Simulation summary

MgCd3S3Se [P1], Cu substituting for Cd (next to 3 S and 1 Se), 1 in 12
functional: DFT-r2SCAN
substitution energy: 1.7 eV

tetragonal YGa2Sb [#123], neutral Y vacancy (V(Y)), 32-atom host supercell, chemical potentials taken from the elemental phases
functional: DFT-r2SCAN
formation energy: 2.6 eV